| Compound | Symmetry | Method | Result |
|---|---|---|---|
| Ba2CuO2Cl | R-3m | r2SCAN | depth of the self-trapped hole's level 1.11 eV; hole self-trapping energy 0.49 eV |
| orthorhombic GaScSr2O5 | - | r2SCAN | depth of the self-trapped hole's level 1.59 eV; hole self-trapping energy 0.45 eV; depth of the level of a hole self-trapped on O 1.59 eV |